Simulation summary

wolframite-type MgMoO4 (space group P2/c), at 6 GPa by r²SCAN -> unit-cell edge length a 4.629 angstrom, lattice parameter b 5.614 angstrom, unit-cell edge length c 4.835 angstrom, D_calc 4.870 g/cm^3, avg. NN distance rNN 1.844 angstrom, shortest center-to-vertex distance in the Mo coordination polyhedron 1.771 angstrom
orthorhombic Al₃As₂Sb (space group Imm2) by r²SCAN -> longest center-to-vertex distance in the Sb coordination polyhedron 2.660 angstrom
RuCo2Ni2 (space group R-3m), -0.8% biaxial strain in the (0001) plane by PBEsol -> net magnetic moment μ 0.83 Bohr magnetons per atom
Ti6AgGa (space group P-6m2) by r2SCAN+SOC -> ΔHf -0.11 eV/atom